First-principles data

crystal	space group	case	theory	E_surf [J/m2]
(001)-oriented antipolar orthorhombic hafnium(IV) oxide surface	-	10.1 Å thick layer	DFT-PBEsol	1.81
tetragonal iron trigallide (FeGa₃)	P4₂/mnm	(001) surface, 9.7 Å thick layer	PET-OMat-S (machine-learned potential)	1.51